Calculated properties

TlWBr6 in #15 was studied in r2SCAN+U+rVV10, where its average net Bader charge per Tl atom equals 0.72 e, its average net Bader charge per W atom equals 2.00 e and its average net Bader charge per Br atom equals -0.45 e. La4Zr3O12 in P-1 was studied in r2SCAN meta-GGA, where its average net Bader charge per La atom equals 2.14 e, its average net Bader charge per Zr atom equals 2.65 e and its average net Bader charge per O atom equals -1.37 e. LaIn5 in #71 was studied in r2SCAN meta-GGA, where its average net Bader charge per La atom equals 1.26 e and its average net Bader charge per In atom equals -0.25 e. Ba2Pt3CuZn4 in #115 was studied in r2SCAN meta-GGA, where its average net Bader charge per Ba atom equals 1.30 e, its average net Bader charge per Pt atom equals -1.18 e, its average net Bader charge per Cu atom equals -0.19 e and its average net Bader charge per Zn atom equals 0.29 e. Within r2SCAN meta-GGA, Co2S3 in #11 is found to have an average net Bader charge per Co atom of 0.78 e and an average net Bader charge per S atom of -0.52 e. Within r2SCAN+rVV10, CuGeTe4 in #12 is found to have an average net Bader charge per Cu atom of 0.22 e, an average net Bader charge per Ge atom of 0.32 e and an average net Bader charge per Te atom of -0.13 e. Ca5PaN5 in #12 was studied in r2SCAN meta-GGA, where its average net Bader charge per Ca atom equals 1.41 e, its average net Bader charge per Pa atom equals 2.48 e and its average net Bader charge per N atom equals -1.90 e. K2TiSi6O15 in #9 was studied in r2SCAN meta-GGA, where its average net Bader charge per K atom equals 0.90 e, its average net Bader charge per Ti atom equals 2.46 e, its average net Bader charge per Si atom equals 3.34 e and its average net Bader charge per O atom equals -1.62 e. Within r2SCAN meta-GGA, La4Rh2Au in #122 is found to have an average net Bader charge per La atom of 1.27 e, an average net Bader charge per Rh atom of -1.77 e and an average net Bader charge per Au atom of -1.52 e. Na3In3SnS8 in #166 was studied in r2SCAN meta-GGA, where its average net Bader charge per Na atom equals 0.87 e, its average net Bader charge per In atom equals 1.47 e, its average net Bader charge per Sn atom equals 1.70 e and its average net Bader charge per S atom equals -1.09 e. Within r2SCAN meta-GGA, V2Ga3 in #83 is found to have an average net Bader charge per V atom of 0.70 e and an average net Bader charge per Ga atom of -0.47 e. Within r2SCAN+rVV10, AgBi2InSe5 in Cmc21 is found to have an average net Bader charge per Ag atom of 0.31 e, an average net Bader charge per Bi atom of 1.10 e, an average net Bader charge per In atom of 1.21 e and an average net Bader charge per Se atom of -0.75 e. Within r2SCAN meta-GGA, Hf3Ag2 in #139 is found to have an average net Bader charge per Hf atom of 0.50 e and an average net Bader charge per Ag atom of -0.75 e. Within r2SCAN meta-GGA, MgRhAu2 in I4/mmm is found to have an average net Bader charge per Mg atom of 1.64 e, an average net Bader charge per Rh atom of -0.32 e and an average net Bader charge per Au atom of -0.66 e. Sr2Rh5B2 in #166 was studied in r2SCAN meta-GGA, where its average net Bader charge per Sr atom equals 1.31 e, its average net Bader charge per Rh atom equals -0.53 e and its average net Bader charge per B atom equals 0.02 e. Cs2SnI2Cl4 in I4/mmm was studied in r2SCAN+rVV10, where its average net Bader charge per Cs atom equals 0.87 e, its average net Bader charge per Sn atom equals 1.86 e, its average net Bader charge per I atom equals -0.46 e and its average net Bader charge per Cl atom equals -0.67 e. Within r2SCAN meta-GGA, Ba2Ti3Nb4O18 in #14 is found to have an average net Bader charge per Ba atom of 1.69 e, an average net Bader charge per Ti atom of 2.35 e, an average net Bader charge per Nb atom of 2.85 e and an average net Bader charge per O atom of -1.21 e. Within r2SCAN meta-GGA, Y2MgTiN in P4/mmm is found to have an average net Bader charge per Y atom of 1.28 e, an average net Bader charge per Mg atom of -0.46 e, an average net Bader charge per Ti atom of -0.06 e and an average net Bader charge per N atom of -2.04 e. Within r2SCAN meta-GGA, Sc6Ga2Al in #71 is found to have an average net Bader charge per Sc atom of 1.13 e, an average net Bader charge per Ga atom of -2.18 e and an average net Bader charge per Al atom of -2.43 e. Within r2SCAN+rVV10, C19H18N2O in #9 is found to have an average net Bader charge per C atom of 0.10 e, an average net Bader charge per H atom of 0.10 e, an average net Bader charge per O atom of -1.24 e and an average net Bader charge per N atom of -1.28 e. Within r2SCAN meta-GGA, Ba5Pt2O9 in P321 is found to have an average net Bader charge per Ba atom of 1.55 e, an average net Bader charge per Pt atom of 1.42 e and an average net Bader charge per O atom of -1.18 e. CrSbO4 in #65 was studied in r2SCAN+U, where its average net Bader charge per Cr atom equals 1.95 e, its average net Bader charge per Sb atom equals 3.09 e and its average net Bader charge per O atom equals -1.26 e. Sr3Mg3Sn8 in #71 was studied in r2SCAN meta-GGA, where its average net Bader charge per Sr atom equals 1.36 e, its average net Bader charge per Mg atom equals 1.25 e and its average net Bader charge per Sn atom equals -0.98 e. EuZnSn in #62 was studied in r2SCAN meta-GGA, where its average net Bader charge per Eu atom equals 1.23 e, its average net Bader charge per Zn atom equals -0.21 e and its average net Bader charge per Sn atom equals -1.02 e.